4H-SiC(0001), with one H on each top Si atom, after adsorbing 12.2 H per nm² (0.98 nm² cell) was studied in r2SCAN+rVV10 (remark: a rebuilt layer, which a real surface needn't reach; from a provisional projection; on the hexagonally stacked one of this polytype's two terraces), where its average C-Si back-bond ICOHP after surface modification (unbroken bonds, surface C with 1 added H) equals -7.25 eV.